DFT results

HSE gives orthorhombic BaNiPb2 [Cmcm] (-0.5% uniaxial strain along [100]) a density of electronic states g(E) within roughly 0.2 eV on either side of the Fermi level of 0.509 states/eV per atom, a strain energy Es of 0.094 meV atom⁻¹ and a stress along the uniaxial loading direction (positive for tension) of -0.281 GPa.
GGA-PBEsol predicts that Hf2Zr2C3O [R-3m] (at 5 GPa) has a density of electronic states g(E) within roughly 0.2 eV on either side of the Fermi level of 0.292 states/eV per atom.
HSEsol gives rhombohedral Al2NiRu4W [R-3m] (-2.4% biaxial strain in the (10-10) plane) a density of electronic states g(E) within roughly 0.2 eV on either side of the Fermi level of 0.443 states/eV per atom.
r²SCAN predicts that Fe6BSi2 [P-62m] (+1.5% biaxial strain in the (0001) plane) has a density of electronic states g(E) within roughly 0.2 eV on either side of the Fermi level of 0.410 states/eV per atom, a DOS spin polarization near EF of -49.53 %, a maximum spin magnetic moment on a single atom of 2.490 μ_B, a strain energy Es of 5.068 meV atom⁻¹ and a half-trace of the in-plane stress tensor (compression negative) of 4.836 GPa.